DFT results

According to SCAN, K2MgZrSe2S2 (P2/m, monoclinic) (remark: doubtful: it includes the strain energy of another functional's geometry) has an energy of mixing from K2MgZrS4 and K2MgZrSe4 in the P2/m structure of 4.676 meV/atom.

According to hybrid DFT (HSE06), K2MgZrSe3S (Pm, monoclinic) (remark: doubtful: it includes the strain energy of another functional's geometry) has an energy of mixing from K2MgZrS4 and K2MgZrSe4 in the P2/m structure of 0.929 meV/atom.